Computed values

| Crystal | Space group | System | Method | Remark | Result |
|---|---|---|---|---|---|
| orthorhombic Pb2BiNbO6 | Pmm2 | - | PBE | - | electron effective mass m* 0.56 m_0 |
| rhombohedral HfNbCN | R3m | uniaxially strained by -1.5% along [1-100] | r2SCAN | - | mean transverse strain ε_trans 0.382 % |
| rhombohedral MgCoO3 | R-3 | - | r2SCAN+rVV10 | - | total magnetic moment per atom 0.2 μB per atom |
| Nb4CN3 | Cm | - | PBE+rVV10L | doubtful: it includes the strain energy of another functional's geometry | enthalpy of formation -1.0 eV per atom |